Simulation summary

crystal	space group	case	functional	remark	result
triclinic AuCuNi3Sn2	P1	neutral point defect Sn_Au, 35-atom host supercell	r²SCAN+SOC	-	DOS within ~0.4 eV of EF 0.623 states/eV per atom
hexagonal Ta2NbWS8	P-6m2	point defect Fe_W, sublattice concentration 1/4	rVV10	-	DOS within ~0.4 eV of EF 0.574 states/eV per atom; net spin magnetic moment per cell 0.049 μB; maximum local spin moment 1.643 μB
Pd2AuZn3	P4/mmm	Ag substituting for Pd, 25% Ag	r²SCAN	-	DOS within ~0.4 eV of EF 0.293 states/eV per atom
Nb5Te4	I4/m	Mo substituting for Nb (12-fold site), 1 in 15	optPBE-vdW	doubtful: the cells may differ in a second way, such as a distortion that only some of them made, so their differences needn't come from the stated change	DOS within ~0.4 eV of EF 0.480 states/eV per atom
Ti3Pt	Pm-3n	Pb substituting for Ti, 1 in 24	HSE06	-	DOS within ~0.4 eV of EF 0.761 states/eV per atom
rhombohedral Ti2InS	R-3m	-	GGA-PBEsol	-	DOS within ~0.4 eV of EF 0.797 states/eV per atom
A15 Cr3Ge	-	-	TPSS	-	DOS within ~0.4 eV of EF 0.759 states/eV per atom
cubic La6Al2NO	Fm-3m	-	HSE06	-	DOS within ~0.4 eV of EF 0.417 states/eV per atom
tetragonal MnPt7	I4/mmm	neutral point defect V_Mn, 32-atom host supercell	HSE03	-	DOS within ~0.4 eV of EF 0.777 states/eV per atom; spin polarization near the Fermi level -11.88 %; maximum local spin moment 4.487 μB
Ti4ZnAl11	P4mm	-	r²SCAN+SOC	-	DOS within ~0.4 eV of EF 0.337 states/eV per atom
monoclinic HfPdSi	P2_1/m	-	r²SCAN	-	DOS within ~0.4 eV of EF 0.281 states/eV per atom
tetragonal Cr4AgZnS8	I-4m2	neutral point defect Zn_Cr, 28-atom host supercell	GGA-PBEsol	-	DOS within ~0.4 eV of EF 0.407 states/eV per atom; spin polarization near the Fermi level 81.36 %; net spin magnetic moment per cell 18.02 μB; maximum local spin moment 2.615 μB